Computed values

ZrVZn [P4/nmm] (at 2.5 GPa) was studied in SG4, where its density of states within about 0.2 eV of the Fermi level equals 0.956 states/eV per atom.
Within mBEEF, CdRh2Al [Fm-3m] (in the unit cell of CdRh2In) is found to have a density of states within about 0.2 eV of the Fermi level of 0.351 states/eV per atom and a mean Fermi velocity of 6.618 10⁵ m/s.
Pd4AgGaP [P4/mmm] (in the unit cell of Pd4CuGaP) was studied in r2SCAN-L, where its density of states within about 0.2 eV of the Fermi level equals 0.474 states/eV per atom.
Within rev-vdW-DF2, Sc2Zr2Cu [I4/mmm] (in the unit cell of Sc2Zr2Ag) is found to have a density of states within about 0.2 eV of the Fermi level of 1.387 states/eV per atom.